Computed values

- AlGaCl6, Pb substituting for Ga in a sheet, 1 in 4: PBE0@PBE E_vac − E_CBM 6.22 eV
- SbBiSeTe2 [R3m], sheet, 2 layers: HSE06@PBE (remark: doubtful) E_vac − E_CBM 4.27 eV
- HfZr4C2N3 [Cm], neutral vacancy on the Zr sublattice (V_Zr) (site 2 of 4), simulation box of 30 atoms: AM05 density of states within about 0.4 eV of the Fermi energy 0.212 states/eV per atom
- W6MoN7 [P-6m2]: GGA-PBEsol ΔE_f -0.32 eV per atom
- lautite (CuAsS), (001) face, 10.9 Å thick film: LDA workfunction 5.12 eV
- LaYV2O8 (lanthanum yttrium vanadium oxide) [I-4m2], (100) face, 10.9 Å thick film: GGA-PBEsol surface energy γ 0.49 J/m^2
- Sc3Al2N5 (scandium aluminum nitride) [R-3m], Mg incorporated on the Al sublattice (Mg_Al), Mg doping level: 25%: GGA-PBE lattice constant a 3.104 Å, c-axis length 37.95 Å, mean dopant-site bond length (CN = 6) 2.252 Å, change in average atomic volume 2.340 %
- manganese titanate (MnTiO3) [R3c], Mg incorporated on the Mn sublattice (Mg_Mn), substituted fraction x = 1/8: GGA-PBEsol net μ_spin per cell 5 Bohr magnetons, maximum spin magnetic moment on a single atom 4.193 Bohr magnetons
- TlGaSeTe [R3m], sheet, 1 layer: LDA (remark: doubtful) workfunction 4.72 eV
- hafnium nitride (HfN) [F-43m], C incorporated on the N sublattice (C_N), substituted fraction x = 1/16: GGA-PBEsol density of states within about 0.4 eV of the Fermi energy 0.329 states/eV per atom
- GaAlN2 [Pmc21], (010) surface, 11.0 Å film: r²SCAN valence band maximum below the vacuum level 5.98 eV
- chalcostibite copper antimony disulfide (010) surface [Pnma], 9.6 Å thick film: GGA-PBE surface energy γ 0.24 J/m^2
- α-germanium, As substitutional (As_Ge), As doping level: 1.85%: r2SCAN+rVV10 calculated HOMO-LUMO energy gap ΔE_HL 0.000 eV
- Cu-Al compound CuAl [R-3m]: GGA-PBEsol density of states within about 0.2 eV of the Fermi energy 0.311 states/eV per atom, Fermi velocity averaged over the Fermi surface 9.483 10⁵ m/s
- In2Ga2SSe3 [P3m1], Br incorporated on the S sublattice (Br_S), substituted fraction x = 1/4: LDA (remark: doubtful: it includes the strain energy of another functional's geometry) ΔE_sub 0.52 eV
- Sn4GeS3Te2 [R3m], (010) surface, 4.2 Å film: GGA-PBEsol valence band maximum below the vacuum level 4.83 eV
- TaW2Si6 (tantalum tungsten silicide) [C2/m], Hf incorporated on the Ta sublattice (Hf_Ta), substituted fraction x = 1/5: r2SCAN+D3(BJ)-ATM ΔE_sub 0.44 eV
- Ti-Ru compound TiRu [R-3m]: r²SCAN density of states within about 0.4 eV of the Fermi energy 0.223 states/eV per atom
- Sc4AlInN6 [Cmmm], (010) surface, 13.4 Å film: GGA-PBE surface energy γ 0.95 J/m^2
- ferroelectric LiNbO3 [R3c], Hg substituting for Li, 1 in 8: BLYP (remark: doubtful: it includes the strain energy of another functional's geometry) ΔE_sub 5.75 eV
- Ti2TaWN2 (titanium tantalum tungsten nitride) [P4mm], neutral W-on-Ti antisite (W_Ti) (site 1 of 2), pure-element reservoirs, 24-atom supercell: GGA-PBEsol ΔE_f 0.01 eV
- Rb2PtC2 (rubidium platinum carbide) [P-3m1]: GGA-PBEsol (remark: doubtful) average electronic part of the relative permittivity 7.470, polarization-averaged long-wavelength refractive index 2.733
- Bi2Sb2SeTe5 [Pm], 2D slab, 1-layer: LDA (remark: doubtful: it includes the strain energy of another functional's geometry) ΔE_f -0.11 eV per atom
- Ga3AlN3P [P3m1]: PBEsol+D3 density of states within about 0.4 eV of the Fermi energy 0.065 states/eV per atom